Simulation summary

crystal & space group & system & theory & remark & surface energy [J/m2] \\
\hline
Sc$_2$HfGe$_2$ (100) & P4/mbm, #127 & 10.7 Å slab & AM05 & doubtful: it includes the strain energy of another functional's geometry & 2.04 \\
Fe$_2$Co$_3$Ni$_2$ (11$\bar{2}$0) & R3m, #160 & 3.7 Å slab & PET-OMat-S (machine-learned potential) & - & 2.40 \\
Sn$_4$Bi$_2$P (10$\bar{1}$1) & R$\bar{3}$m, #166 & 11.0 Å slab & TM & doubtful: it includes the strain energy of another functional's geometry & 0.52 \\
CsInBiH & P3m1 & (11-20) surface, 7.1 Å film & AM05 & - & 0.30 \\
Ti$_4$NbGe$_3$ (101) & I4/mcm, #140 & 11.3 Å slab & rev-vdW-DF2 & doubtful: it includes the strain energy of another functional's geometry & 1.96 \\
Sc$_4$CoPd$_2$Zn (10$\bar{1}$0) & R$\bar{3}$m, #166 & 5.3 Å slab & PET-OMat-S (machine-learned potential) & - & 1.25 \\
Zr8Cu & I4/mmm & (001) surface, 8.4 Å film & MEAM (force field) & - & 2.40 \\
Mg$_5$Hf$_3$ (110) & P4/mmm, #123 & 4.4 Å slab & HSE06 & doubtful: it includes the strain energy of another functional's geometry & 1.14 \\
Mg$_2$InN (11$\bar{2}$0) & P6$_3$/mmc, #194 & 8.0 Å slab & MS-B86bl & doubtful: it includes the strain energy of another functional's geometry & 1.09 \\
Cs$_5$AgBr$_4$ (110) & I4/mmm, #139 & 3.6 Å slab & PBEsol & - & 0.10 \\
CdSbP & C2 & (100) surface, 8.8 Å film & HISS & doubtful: it includes the strain energy of another functional's geometry & 0.56 \\
Fe$_4$Pt$_4$Ni (100) & I4/mmm, #139 & 8.1 Å slab & HSE06 & doubtful: it includes the strain energy of another functional's geometry & 2.13 \\